Simulation summary

Task: estimate the DFT (PBE) result for Ge1 Sc1 in Cmcm.
Answer: magnetization M 0.00 μB/atom

Task: estimate the r²SCAN+rVV10 result for K10Pd2S7 in P-1.
Answer: ρ_calc 2.60 g/cc and cohesion energy 3.18 eV atom⁻¹